{"compound": "HfMgN₂", "space_group": "I4₁/amd", "method": "DFT-HSE06", "magnetic moment per atom [μ_B/atom]": 0.0}
{"compound": "Ga₂LiCsS₂Br₄", "space_group": "P1", "system": "(11̄0) facet", "method": "DFT-r2SCAN", "γ_surf [J/m²]": 0.2}
{"compound": "Mo₆ScGd₇O₃₀", "space_group": "R3̄", "method": "r2SCAN+U", "shear modulus μ [GPa]": 61, "E [GPa]": 161}
{"compound": "TbTeF", "space_group": "P2₁3", "system": "U: 5, valence: 3", "method": "r2SCAN+U, with Tb³⁺ and U = 5 eV", "position of the highest occupied 4f level (r2SCAN+U) [eV]": -3.6, "lowest empty 4f level in r2SCAN+U [eV]": 2.6}